Simulation summary

TlHg2Sm2K (P4/mmm, #123) was studied in r2SCAN meta-GGA (remark: 4f moments left out; the magnetic order is undecided), where its net spin moment equals 0.00 μ_B/atom.

Within at 0 K, r2SCAN, Cs3VO8C (Cm, #8) is found to have a maximum rij^S of 6.45 pm/V, a largest n³r at constant strain of 28.2 pm/V and a maximum clamped electro-optic figure of merit n³r/ε (ε along the field) of 3.66 pm/V.

NbNaCs2S4 (I-42m, #121) was studied in r2SCAN+rVV10, where its calculated band gap equals 2.52 eV.

Within HSE06 hybrid DFT, HfOCl2 (Immm, #71) is found to have a calculated band gap of 3.85 eV.

Within DFT (PBEsol), AuCa2Ge (Amm2, #38) is found to have a net spin moment of 0.00 μ_B/atom.

ZnHf2 (I4/mmm, #139) was studied in anisotropic Eliashberg theory in PBEsol, where its Tc obtained by solving the anisotropic Eliashberg equations equals 0.6 K.

LiMoO3 (Imm2) was studied in DFT (PBEsol), where its net spin moment equals 0.00 μ_B/atom.

TaAg2KS4 (I-42m, #121) was studied in r2SCAN meta-GGA, where its V/N equals 25.1 Å3/atom.